(311)-oriented cubic cobalt disilicide surface [Fm-3m], fluorite-type structure, 16.0 Å slab, relaxed in the 1×1 cell, cut between atomic planes 0.40 Å apart, with Co outermost on one side and Si on the other, on the side cut with Co outermost, for the outermost Si atom; r2SCAN meta-GGA (remark: may be of another magnetic state; r2SCAN probably overstates the clean faces' magnetism); z − z_bulk (z along the outward surface normal) 0.03 Å; lateral displacement relative to the bulk-terminated position 0.16 Å; QTAIM atomic charge 0.38 e; shortest silicon-cobalt distance 2.278 Å
cubic copper [Fm-3m], close-packed ledge of type A, with a fourfold microfacet, on (111)-oriented surfaces, unreconstructed, one layer high, from the vicinal (335) surface with terraces 8.0 Å wide, for the Cu atom with 10 neighbours within 3.03 Å; DFT (PBEsol); atomic shift from the bulk-truncated position perpendicular to the vicinal plane (positive toward the vacuum) 0.06 Å; mean signed deviation of bond lengths from their bulk values 0.1 %; centroid of the occupied d-projected DOS with respect to EF -2.67 eV
cubic ruthenium aluminide [Pm-3m], [1-10] step on the (110) surface, unreconstructed, one layer high, from the vicinal (2 2 -1) surface with terraces 6.0 Å wide, lowest-energy edge termination in PBEsol at midway chemical potentials, whose least coordinated atom is Al with 7 neighbours, with 0.5 more Al atoms per period than the crystal and its terraces would have, for the Ru atom with 11 neighbours within 3.09 Å; DFT (PBEsol); atomic shift from the bulk-truncated position perpendicular to the vicinal plane (positive toward the vacuum) 0.05 Å; mean signed deviation of bond lengths from their bulk values 0.1 %; centroid of the occupied d-projected DOS with respect to EF -1.96 eV
cubic molybdenum [Im-3m], kink in the [001]-directed step bounding the (110) terrace, unreconstructed, from the vicinal (10 5 -1) surface with kinks 7.8 Å apart and terraces 6.6 Å wide, for the Mo atom with 8 neighbours within 3.25 Å; DFT (PBEsol); atomic shift from the bulk-truncated position perpendicular to the vicinal plane (positive toward the vacuum) -0.19 Å; mean signed deviation of bond lengths from their bulk values -3.0 %; centroid of the occupied d-projected DOS with respect to EF -2.16 eV
cubic nickel monoaluminide [Pm-3m], [1-10] step on the (110) surface, unreconstructed, one layer high, from the vicinal (4 4 -1) surface with terraces 11.4 Å wide, second lowest-energy edge termination in PBEsol at midway chemical potentials, whose least coordinated atom is Ni with 7 neighbours, with 0.5 fewer Al atoms per period than the crystal and its terraces would have, for the Ni atom with 7 neighbours within 2.98 Å; DFT (PBEsol); atomic shift from the bulk-truncated position perpendicular to the vicinal plane (positive toward the vacuum) -0.25 Å; mean signed deviation of bond lengths from their bulk values -5.3 %; centroid of the occupied d-projected DOS with respect to EF -1.55 eV
Al [Fm-3m], open step along [11-2] on the (111) surface, unreconstructed, one layer high, from the vicinal (465) surface with terraces 14.2 Å wide, mean over the Al atoms with 9 neighbours within 3.41 Å; DFT (PBEsol); atomic shift from the bulk-truncated position perpendicular to the vicinal plane (positive toward the vacuum) 0.03 Å; mean signed deviation of bond lengths from their bulk values -0.2 %
tungsten disilicide, [1-10] step on the (110) surface, C11b structure, unreconstructed, one layer high, from the vicinal (1 1 -1) surface with terraces 7.8 Å wide, second lowest-energy edge termination in PBEsol at midway chemical potentials, whose least coordinated atom is Si with 5 neighbours, stoichiometric, for the W atom with 8 neighbours within 3.13 Å; DFT (PBEsol); atomic shift from the bulk-truncated position perpendicular to the vicinal plane (positive toward the vacuum) -0.14 Å; mean signed deviation of bond lengths from their bulk values -1.9 %; centroid of the occupied d-projected DOS with respect to EF -2.47 eV
scandium trialuminide, close-packed step with a triangular microfacet (type B) between (111) terraces, L12 structure, unreconstructed, one layer high, from the vicinal (332) surface with terraces 13.3 Å wide, lowest-energy edge termination in PBEsol at midway chemical potentials, whose least coordinated atom is Al with 7 neighbours, with 0.33 fewer Sc atoms per period than the crystal and its terraces would have, mean over the Al atoms with 7 neighbours within 3.46 Å; DFT (PBEsol); atomic shift from the bulk-truncated position perpendicular to the vicinal plane (positive toward the vacuum) -0.09 Å; mean signed deviation of bond lengths from their bulk values -2.0 %
molybdenum disilicide, [1-10] step on the (110) surface, C11b structure, unreconstructed, one layer high, from the vicinal (2 2 -1) surface with terraces 15.6 Å wide, lowest-energy edge termination in PBEsol at midway chemical potentials, whose least coordinated atom is Si with 5 neighbours, with 1 more Si atom per period than the crystal and its terraces would have, mean over the Si atoms with 8 neighbours within 3.13 Å; DFT (PBEsol); atomic shift from the bulk-truncated position perpendicular to the vicinal plane (positive toward the vacuum) -0.01 Å; mean signed deviation of bond lengths from their bulk values -0.1 %